Relaxed structures from a DFT study of the aqueous equilibrium [Co(C3H4N2)(H2O)5]³⁺ + C3H4N2 ⇌ [Co(C3H4N2)2(H2O)4]³⁺ + H2O; ligand, in any protonation state: pyrazole

They can include metastable forms and fragments. Learned potentials proposed many of the starting structures.

A dissolved species (6 C, 1 Co, 16 H, 4 N and 4 O atoms, charge +3, singlet), relaxed in B3LYP-D4 in a continuum of water:
31
pbc="F F F"
Co 0.647 0.177 -0.679
C -1.719 2.512 1.607
C -0.622 2.509 2.464
C 0.348 1.729 1.82
N -0.14 1.295 0.648
N -1.391 1.774 0.533
H -2.698 2.982 1.679
H -0.533 3.006 3.426
H 1.351 1.457 2.136
C -1.201 -3.369 -0.12
C -1.559 -2.813 1.105
C -0.997 -1.53 1.108
N -0.342 -1.328 -0.047
N -0.473 -2.451 -0.778
H -1.405 -4.339 -0.567
H -2.148 -3.273 1.893
H -1.031 -0.764 1.877
O 1.63 1.71 -1.366
O 1.428 -0.937 -2.075
O 2.072 -0.258 0.53
O -0.776 0.658 -1.886
H -0.479 1.328 -2.531
H 2.491 1.487 -1.766
H 1.441 -0.519 -2.956
H 2.953 0.014 0.212
H -1.166 -0.07 -2.403
H -1.941 1.574 -0.302
H 2.137 -1.209 0.736
H -0.023 -2.522 -1.691
H 1.809 2.408 -0.709
H 2.338 -1.238 -1.899

A dissolved species (6 C, 1 Co, 16 H, 4 N and 4 O atoms, charge +3, singlet), relaxed in B3LYP-D4 in a continuum of water:
31
pbc="F F F"
Co -0.896 -0.328 -0.068
C 1.109 1.563 -3.019
C 2.218 1.31 -2.217
C 1.717 0.634 -1.096
N 0.388 0.492 -1.219
N 0.035 1.057 -2.39
H 1.005 2.057 -3.983
H 3.252 1.578 -2.414
H 2.247 0.25 -0.23
C 1.536 0.58 3.018
C 1.881 -0.766 2.933
C 1.105 -1.283 1.887
N 0.34 -0.303 1.379
N 0.613 0.817 2.071
H 1.872 1.377 3.678
H 2.598 -1.305 3.547
H 1.062 -2.287 1.477
O -1.553 1.393 0.501
O -0.259 -2.059 -0.591
O -2.19 -0.321 -1.527
O -2.229 -1.124 1.108
H -1.744 2.039 -0.203
H -3.086 -0.037 -1.266
H -1.86 -1.646 1.844
H -0.953 -2.745 -0.59
H -0.938 1.036 -2.695
H -2.376 1.297 1.017
H 0.122 1.684 1.854
H 0.145 -2.079 -1.478
H -2.868 -1.706 0.657
H -2.294 -1.174 -1.986

A dissolved species (6 C, 1 Co, 16 H, 4 N and 4 O atoms, charge +3, singlet), relaxed in B3LYP-D4 in a continuum of water:
31
pbc="F F F"
Co -0.567 0.598 0.465
C 2.872 -0.9 1.955
C 2.784 -1.77 0.873
C 1.616 -1.4 0.195
N 1.039 -0.368 0.831
N 1.811 -0.078 1.896
H 3.603 -0.806 2.756
H 3.472 -2.569 0.607
H 1.175 -1.828 -0.7
C -0.297 -0.569 -3.388
C -1.228 -1.525 -2.995
C -1.466 -1.274 -1.636
N -0.722 -0.229 -1.244
N -0.019 0.187 -2.313
H 0.181 -0.369 -4.345
H -1.678 -2.302 -3.608
H -2.115 -1.787 -0.934
O -0.421 1.485 2.196
O 0.437 2.031 -0.343
O -2.25 1.517 0.134
O -1.581 -0.827 1.256
H -1.105 1.229 2.842
H -2.481 -0.542 1.502
H -2.435 1.706 -0.804
H 1.279 2.253 0.095
H 1.538 0.669 2.535
H 0.604 0.99 -2.234
H -2.356 2.362 0.609
H -0.442 2.459 2.148
H -1.181 -1.206 2.061
H -0.065 2.865 -0.413

A dissolved species (6 C, 1 Co, 16 H, 4 N and 4 O atoms, charge +3, singlet), relaxed in B3LYP-D4 in a continuum of water:
31
pbc="F F F"
Co -0.17 -0.811 0.45
C -2.453 2.423 -0.339
C -2.725 1.741 -1.522
C -2 0.546 -1.436
N -1.334 0.514 -0.272
N -1.617 1.656 0.382
H -2.789 3.385 0.041
H -3.365 2.065 -2.338
H -1.918 -0.274 -2.143
C 3.522 0.452 -0.574
C 2.829 1.454 -1.246
C 1.474 1.19 -1.009
N 1.361 0.096 -0.239
N 2.61 -0.339 0.016
H 4.585 0.244 -0.473
H 3.246 2.269 -1.832
H 0.598 1.73 -1.355
O -1.729 -1.787 1.089
O 0.988 -2.182 1.213
O -0.3 -1.814 -1.182
O -0.061 0.203 2.084
H 0.551 -2.156 -1.512
H 0.842 0.456 2.352
H -2.517 -1.238 1.257
H 0.842 -3.078 0.855
H 2.752 -1.179 0.578
H -1.214 1.831 1.301
H -0.464 -0.24 2.854
H -1.582 -2.308 1.9
H 0.928 -2.262 2.183
H -0.889 -2.585 -1.082

A dissolved species (6 C, 1 Co, 16 H, 4 N and 4 O atoms, charge +3, singlet), relaxed in B3LYP-D4 in a continuum of water:
31
pbc="F F F"
Co -0.356 0.822 0.293
C 3.169 -0.203 -1.383
C 2.481 0.013 -2.574
C 1.189 0.396 -2.191
N 1.11 0.41 -0.852
N 2.314 0.046 -0.376
H 4.193 -0.507 -1.179
H 2.863 -0.092 -3.586
H 0.326 0.651 -2.8
C -1.964 -2.771 1.173
C -1.034 -3.245 0.253
C -0.339 -2.112 -0.188
N -0.823 -1.023 0.432
N -1.807 -1.44 1.252
H -2.719 -3.277 1.772
H -0.877 -4.274 -0.06
H 0.466 -2.037 -0.912
O -1.505 0.991 -1.234
O -1.84 1.284 1.472
O 0.814 0.671 1.815
O 0.065 2.714 0.102
H -1.574 1.749 2.287
H -2.356 0.521 -1.152
H 0.533 0.026 2.491
H -0.193 3.264 0.865
H 1.004 2.908 -0.068
H -2.324 -0.761 1.812
H 0.958 1.516 2.282
H -1.721 1.923 -1.427
H 2.474 0.001 0.63
H -2.527 1.834 1.054

A dissolved species (6 C, 1 Co, 16 H, 4 N and 4 O atoms, charge +3, singlet), relaxed in B3LYP-D4 in a continuum of water:
31
pbc="F F F"
Co -0.38 0.831 0.24
C 3.25 -0.246 -1.158
C 2.652 -0.048 -2.399
C 1.339 0.352 -2.118
N 1.163 0.39 -0.788
N 2.327 0.026 -0.22
H 4.255 -0.554 -0.875
H 3.105 -0.173 -3.379
H 0.524 0.601 -2.791
C -2.004 -2.746 1.16
C -1.04 -3.239 0.286
C -0.335 -2.113 -0.161
N -0.846 -1.011 0.412
N -1.856 -1.411 1.208
H -2.778 -3.239 1.744
H -0.867 -4.274 0.006
H 0.495 -2.053 -0.858
O -1.422 0.929 -1.369
O -1.941 1.321 1.301
O 0.683 0.747 1.843
O 0.043 2.716 0.002
H -1.739 1.842 2.1
H -2.27 0.449 -1.329
H 0.354 0.137 2.528
H 0.992 2.907 -0.111
H -0.266 3.294 0.724
H -2.399 -0.721 1.727
H 0.799 1.613 2.278
H -1.636 1.851 -1.608
H 2.415 0 0.795
H -2.618 1.823 0.81

A dissolved species (6 C, 1 Co, 16 H, 4 N and 4 O atoms, charge +3, singlet), relaxed in B3LYP-D4 in a continuum of water:
31
pbc="F F F"
Co -0.699 0.343 -0.532
C 3.191 1.291 -1.027
C 3.363 0.566 0.148
C 2.082 0.126 0.502
N 1.194 0.56 -0.408
N 1.882 1.264 -1.326
H 3.896 1.82 -1.666
H 4.292 0.38 0.681
H 1.771 -0.468 1.356
C -0.523 -2.673 2.142
C -0.814 -1.665 3.056
C -0.924 -0.494 2.294
N -0.712 -0.787 1.001
N -0.471 -2.108 0.924
H -0.355 -3.741 2.266
H -0.933 -1.761 4.132
H -1.133 0.525 2.603
O -0.721 1.489 -2.112
O -2.638 0.19 -0.624
O -0.945 1.878 0.593
O -0.474 -1.204 -1.655
H -1.846 2.244 0.515
H -1.229 2.314 -2.006
H 0.299 -1.171 -2.249
H -3 -0.647 -0.281
H -0.291 -2.542 0.02
H -1.066 1.056 -2.915
H -0.329 2.613 0.414
H -3.008 0.299 -1.52
H -1.247 -1.394 -2.219
H 1.39 1.697 -2.108

A dissolved species (6 C, 1 Co, 16 H, 4 N and 4 O atoms, charge +3, quintet), relaxed in B3LYP-D4 in a continuum of water:
31
pbc="F F F"
Co -0.303 0.811 0.274
C 3.317 -0.103 -1.404
C 2.62 0.033 -2.623
C 1.324 0.367 -2.262
N 1.223 0.428 -0.908
N 2.451 0.142 -0.42
H 4.355 -0.356 -1.193
H 3.023 -0.1 -3.624
H 0.454 0.565 -2.884
C -2.129 -2.777 1.173
C -1.159 -3.305 0.311
C -0.406 -2.208 -0.104
N -0.888 -1.081 0.47
N -1.931 -1.455 1.237
H -2.933 -3.251 1.734
H -1.026 -4.346 0.03
H 0.445 -2.161 -0.778
O -1.591 1.203 -1.297
O -1.828 1.314 1.621
O 1.011 0.608 1.934
O 0.178 2.817 0.347
H -1.539 1.67 2.479
H -1.721 0.487 -1.944
H 0.8 -0.111 2.553
H -0.53 3.422 0.629
H 0.571 3.204 -0.455
H -2.442 -0.746 1.766
H 1.093 1.412 2.476
H -2.482 1.497 -1.043
H 2.599 0.14 0.592
H -2.556 1.882 1.315

A dissolved species (6 C, 1 Co, 16 H, 4 N and 4 O atoms, charge +3, quintet), relaxed in B3LYP-D4 in a continuum of water:
31
pbc="F F F"
Co -0.347 0.758 0.286
C 3.315 -0.081 -1.358
C 2.636 0.106 -2.58
C 1.334 0.426 -2.223
N 1.216 0.438 -0.87
N 2.435 0.127 -0.377
H 4.35 -0.342 -1.142
H 3.053 0.015 -3.579
H 0.471 0.645 -2.847
C -1.987 -2.922 1.173
C -1.022 -3.394 0.273
C -0.332 -2.259 -0.147
N -0.841 -1.163 0.46
N -1.843 -1.594 1.253
H -2.752 -3.438 1.751
H -0.853 -4.424 -0.028
H 0.496 -2.168 -0.845
O -1.636 1.033 -1.313
O -1.92 1.2 1.583
O 0.929 0.67 1.964
O 0.022 2.798 0.311
H -2.659 1.732 1.241
H -2.582 1.04 -1.084
H 0.6 0.146 2.714
H -0.744 3.37 0.49
H 0.465 3.17 -0.472
H -2.376 -0.916 1.801
H 1.169 1.54 2.33
H -1.483 1.831 -1.849
H 2.572 0.079 0.635
H -1.684 1.575 2.449

A dissolved species with 12 outer waters (6 C, 1 Co, 40 H, 4 N and 16 O atoms, charge +3, singlet), relaxed in B3LYP-D4 in a continuum of water:
67
pbc="F F F"
Co 0.792 0.474 -0.213
C 2.767 2.211 -3.302
C 3.829 1.44 -2.84
C 3.329 0.766 -1.716
N 2.049 1.11 -1.52
N 1.719 1.978 -2.491
H 2.68 2.903 -4.136
H 4.831 1.375 -3.256
H 3.819 0.057 -1.055
C 3.49 1.353 2.672
C 3.783 -0.005 2.601
C 2.923 -0.516 1.616
N 2.163 0.473 1.132
N 2.517 1.596 1.776
H 3.895 2.155 3.285
H 4.52 -0.553 3.182
H 2.815 -1.527 1.238
O 0.357 2.291 0.302
O 1.271 -1.318 -0.661
O -0.593 0.51 -1.554
O -0.492 -0.102 1.077
H 0.058 2.863 -0.459
H -1.425 0.965 -1.248
H -0.15 -0.46 1.941
H 0.674 -2.023 -0.283
H 0.794 2.427 -2.502
H -0.415 2.299 0.939
H 2.038 2.469 1.551
H 1.34 -1.483 -1.652
H -1.224 -0.683 0.732
H -0.86 -0.359 -1.965
O -2.671 1.98 -0.768
H -2.561 2.131 0.202
H -3.595 1.726 -0.908
O -1.847 2.456 1.815
H -2.035 3.321 2.21
H -1.96 1.789 2.54
O -0.801 -3.346 2.945
H -1.715 -2.952 2.982
H -0.822 -4.143 3.496
O 1.352 -1.708 -3.255
H 0.373 -1.789 -3.345
H 1.713 -2.566 -3.525
O -2.435 -1.69 0.166
H -1.812 -2.428 -0.029
H -2.816 -1.42 -0.683
O -0.261 -3.313 0.262
H -0.373 -3.435 1.238
H -0.039 -4.184 -0.1
O -3.182 -0.936 -4.781
H -3.683 -0.147 -4.521
H -2.775 -0.696 -5.629
O 0.224 -0.912 3.505
H 0.02 -1.878 3.46
H 1.154 -0.828 3.763
O -3.153 -1.974 2.84
H -2.895 -1.099 3.203
H -3.095 -1.855 1.869
O -0.628 3.536 -1.834
H -0.686 4.502 -1.892
H -1.536 3.209 -1.655
O -1.34 -1.652 -2.925
H -1.679 -2.44 -2.474
H -2.021 -1.402 -3.601
O -2.113 0.521 3.749
H -1.225 0.11 3.858
H -2.375 0.825 4.632
